Simulation summary

Within Boltzmann equation in r²SCAN+U, Cu6TiO8 (I422) is found to have a share of the lattice thermal conductivity that is tunnelling between modes at 300 K by the Boltzmann equation in r2SCAN+U of 6.47 % and a mean width of the phonons, as a share of their frequency, in r2SCAN+U at 300 K of 2.4 %.
Ba₄Ag₂O₇ (P2₁/c) was studied in Boltzmann equation in r²SCAN+U, where its share of the lattice thermal conductivity that is tunnelling between modes at 300 K by the Boltzmann equation in r2SCAN+U equals 19.74 %, its ratio of the best direction's lattice thermal conductivity to the worst's at 300 K by the Boltzmann equation in r2SCAN+U equals 1.35, its lattice thermal conductivity in its worst direction at 300 K by the Boltzmann equation in r2SCAN+U equals 1.51 W/(m K), its mean width of the phonons, as a share of their frequency, at 300 K by the Boltzmann equation in r2SCAN+U equals 6.42 % and its mean lattice thermal conductivity at 300 K by the Boltzmann equation in r2SCAN+U equals 1.70 W/(m K).
Within Boltzmann equation in r²SCAN+U, tetragonal barium tungstate is found to have a share of the lattice thermal conductivity that is tunnelling between modes at 300 K by the Boltzmann equation in r2SCAN+U of 8.47 %, a ratio of the best direction's lattice thermal conductivity to the worst's at 300 K by the Boltzmann equation in r2SCAN+U of 1.18, a lattice thermal conductivity in its worst direction at 300 K by the Boltzmann equation in r2SCAN+U of 2.26 W/(m K), a mean width of the phonons, as a share of their frequency, at 300 K by the Boltzmann equation in r2SCAN+U of 2.42 % and a mean lattice thermal conductivity at 300 K by the Boltzmann equation in r2SCAN+U of 2.53 W/(m K). In experiments on it, the thermal conductivity is 3 W/(m K) (single crystal, 298 K).
GaCrO3 (C2/c) was studied in Boltzmann equation in r²SCAN+U, where its share of the lattice thermal conductivity that is tunnelling between modes at 300 K by the Boltzmann equation in r2SCAN+U equals 2.45 % and its mean width of the phonons, as a share of their frequency, in r2SCAN+U at 300 K equals 0.9 %.